Crystal  Symmetry  System  Theory  Remark  Result
monoclinic Al₃B₄EuO₁₂  C2, no. 5  (100)-oriented surface, O-terminated, with half a plane of O, AlB, half a plane of O and O beneath  DFT-r2SCAN  -  occupied surface-state energy referenced to the valence band top 0.16 eV; directionally averaged tensile surface stress 0.6 N/m
monoclinic O₅SrTeZn  C2/c, no. 15  (110)-oriented surface, SrO-terminated, with Zn beneath  DFT-r2SCAN  -  occupied surface-state energy referenced to the valence band top 0.21 eV; directionally averaged tensile surface stress 0.7 N/m
delafossite CuO₂Rh  R3̄m, no. 166  (011̄2)-oriented surface, O-terminated, with CuRh beneath  DFT-r2SCAN  -  occupied surface-state energy referenced to the valence band top 0.20 eV; depth of empty surface states below the conduction band minimum 0.14 eV; directionally averaged tensile surface stress 0.7 N/m
Li2Sn(OH)6  P21/c  (011) surface, ending in half a plane of H over Li  DFT-r2SCAN  -  occupied surface-state energy referenced to the valence band top 0.18 eV; directionally averaged tensile surface stress 0.1 N/m
CaGe2O5  Pbam  (010) surface, ending in half a plane of Ge2O2 over O  DFT-r2SCAN  -  occupied surface-state energy referenced to the valence band top 0.90 eV; directionally averaged tensile surface stress 0.1 N/m
orthorhombic calcium titanium oxide CaTi₂O₅  Pbam, no. 55  (100)-oriented surface, terminated by 2 O, with Ca and TiO₂ beneath  DFT-r2SCAN  -  occupied surface-state energy referenced to the valence band top 0.23 eV; directionally averaged tensile surface stress 0.2 N/m
tetragonal gallium oxide GaO  P4₁2₁2, no. 92  (100)-oriented surface, GaO-terminated, with Ga beneath  DFT-r2SCAN  -  occupied surface-state energy referenced to the valence band top 0.83 eV; depth of empty surface states below the conduction band minimum 0.37 eV; directionally averaged tensile surface stress 1.3 N/m
thortveitite-type Mn₂O₇P₂  C2/m, no. 12  (111̄)-oriented surface, terminated by half a plane of O, with O and Mn beneath  r²SCAN+U  -  occupied surface-state energy referenced to the valence band top 0.74 eV; depth of empty surface states below the conduction band minimum 0.16 eV; directionally averaged tensile surface stress 0.5 N/m
cubic strontium lanthanum phosphide Sr₃LaP₃  P2₁3, no. 198  (210)-oriented surface, terminated by 2 Sr, with P beneath  r²SCAN+rVV10  -  occupied surface-state energy referenced to the valence band top 0.27 eV; depth of empty surface states below the conduction band minimum 0.57 eV; directionally averaged tensile surface stress 0.2 N/m
Ho(TeO3)Cl  Pnma  (010) surface, ending in O over HoTeOCl  DFT-r2SCAN  4f levels left out  occupied surface-state energy referenced to the valence band top 0.19 eV; directionally averaged tensile surface stress 0.8 N/m
orthorhombic Ba₄GeS₈Si  Pmc2₁, no. 26  (010)-oriented surface, Ba-terminated, with 2 S beneath  r²SCAN+rVV10  -  occupied surface-state energy referenced to the valence band top 0.10 eV; directionally averaged tensile surface stress 0.2 N/m
triclinic Cd₂O₇P₂  P1̄, no. 2  (010)-oriented surface, terminated by half a plane of O, with O beneath  DFT-r2SCAN  -  occupied surface-state energy referenced to the valence band top 0.32 eV; directionally averaged tensile surface stress 1.2 N/m
monoclinic DyLiO₁₂P₄  C2/c, no. 15  (110)-oriented surface, terminated by half a plane of P₂O₄, with O beneath  DFT-r2SCAN  4f levels left out  occupied surface-state energy referenced to the valence band top 1.18 eV; depth of empty surface states below the conduction band minimum 0.24 eV; directionally averaged tensile surface stress 1.4 N/m
orthorhombic LiZn(CO₃)(OH)  Pmn2₁, no. 31  (100)-oriented surface, LiZn(CO3)(OH)-terminated, with LiZn(CO3)(OH) beneath  DFT-r2SCAN  -  occupied surface-state energy referenced to the valence band top 0.22 eV; directionally averaged tensile surface stress 0.3 N/m
O₃Rh₂(II)  -  (100)-oriented surface, O-terminated, with Rh beneath  DFT-r2SCAN  -  occupied surface-state energy referenced to the valence band top 0.17 eV; directionally averaged tensile surface stress -0.4 N/m
rhombohedral barium calcium vanadium oxide BaCa₂V₂O₈  R3̄, no. 148  (011̄5)-oriented surface, O-terminated, with O and O beneath  DFT-r2SCAN  -  occupied surface-state energy referenced to the valence band top 0.40 eV; directionally averaged tensile surface stress 0.6 N/m